DFT results

According to DFT-LDA, MgPb₂I₆ [#12] (remark: doubtful) has a hole effective mass (harmonic mean over directions) of 1.194 mₑ.
At the PET-OMat-S (machine-learned potential) level, BeGa₂Te₄ [#82] (+2% (001) biaxial strain, out-of-plane dimension fixed) shows a strain-induced change in total energy of 5.372 meV atom⁻¹ and an average in-plane stress (tensile positive) of 1.392 GPa.
According to hybrid DFT (HSE06), Hf [#223] has an electronic density of states near the Fermi level (within about 0.2 eV) of 1.531 states/eV per atom.
According to DFT (r2SCAN), CrNi3As2 [Ibam] (on the lattice of CrPd3As2) has an electronic density of states near the Fermi level (within about 0.4 eV) of 0.789 states/eV per atom, a spin polarization near the Fermi level of 2.85 % and a largest on-site spin moment of 3.532 μB.